formula & space group & theory & remark & configurational energy (P2 ordering taken as zero) [meV/atom] \\
\hline
orthorhombic In$_2$AlGaP$_2$As$_2$ & Cmm2, No. 35 & B3LYP & doubtful: it includes the strain energy of another functional's geometry & 0.807 \\